First-principles data

Calculations on the (10-10) Mg3Sc3CuGe2 surface (P-62m, #189) (t_film = 18.1 Å) with DFT-r2SCAN yield a ⟨dNN⟩ of 2.716 Å, a separation of the film's two opposite outermost atomic planes of 16.73 Å and a closest atom–atom distance of 2.622 Å.
Calculations on the (001) V2Ni3 surface (Cmcm, #63) (t_film = 6.1 Å) with DFT-PBEsol yield a ⟨dNN⟩ of 2.391 Å, a separation of the film's two opposite outermost atomic planes of 3.995 Å and a closest atom–atom distance of 2.377 Å.
Calculations on the (100) Ti8Si surface (I4/mmm, #139) (t_film = 12.9 Å) with DFT-r2SCAN yield a ⟨dNN⟩ of 2.702 Å, a separation of the film's two opposite outermost atomic planes of 11.41 Å and a closest atom–atom distance of 2.315 Å.
Calculations on a (10-10)-cut slab of La6GaSb2 (about 15 Å thick, orientation given in the ordered crystal's axes, with cerium in place of the outermost lanthanum) with DFT-PBEsol yield a ⟨dNN⟩ of 3.156 Å, an out-of-plane distance between the outermost atoms of 12.80 Å and a separation between a replacement atom and the closest atom in the rest of the thin film of 3.125 Å.
With DFT-r2SCAN, we obtain for the (11-20) LaTaSi3 surface (P6_3/mmc, #194) (t_film = 12.4 Å) a ⟨dNN⟩ of 2.556 Å, a separation of the film's two opposite outermost atomic planes of 11.76 Å and a closest atom–atom distance of 2.349 Å.
With DFT-r2SCAN, we obtain for the (100) BaGa4 surface (I4/mmm, #139) (t_film = 6.8 Å) a ⟨dNN⟩ of 2.814 Å, a separation of the film's two opposite outermost atomic planes of 4.897 Å and a closest atom–atom distance of 2.629 Å.
With DFT-r2SCAN, we obtain for the (110) Y3Rh2In surface (P4/mmm, #123) (t_film = 4.8 Å) a ⟨dNN⟩ of 2.826 Å, a separation of the film's two opposite outermost atomic planes of 2.573 Å and a closest atom–atom distance of 2.734 Å.
Calculations on a (001)-cut slab of TaSn (~11 Å thick, outermost Sn replaced by Ge) with DFT-PBEsol yield a ⟨dNN⟩ of 2.728 Å, an out-of-plane distance between the outermost atoms of 8.819 Å and a separation between a replacement atom and the closest atom in the rest of the thin film of 2.627 Å.